Compound	Space group	System	lab value	Method	Remark	Result
hexagonal CaAu6Zn6	P6/mmm	-	-	hybrid DFT (HSE06)	-	D(E) averaged from about 0.4 eV below to about 0.4 eV above E_F 0.298 states/eV per atom
rhombohedral ScO	R-3m	(11-20) slab, slab thickness = 8.2 Å	-	WC	doubtful: it includes the strain energy of another functional's geometry	E_surf 1.3 J/m²
BiMnO3	Pnma	-	BiMnO3 (monoclinic perovskite, C2): ordered moment = 3.2 μB (for Mn, 20 K, neutron powder diffraction)	DFT (r2SCAN)	-	D(E) averaged from about 0.4 eV below to about 0.4 eV above E_F 0.136 states/eV per atom; degree of spin polarisation around E_F 100 %; highest spin moment of any atom 3.594 μB
monoclinic ordered Mg0.5Cd0.5Te	Cm	-	-	DFT (r2SCAN)	-	hole effective mass (harmonic mean over directions) 0.344 m₀; VRH shear modulus G 13.89 GPa; Hill Young's modulus E_H 37.27 GPa; ν_H 0.342; polycrystalline longitudinal elastic wave velocity v_l 3.498 km/s; S-wave velocity of the polycrystalline material 1.715 km/s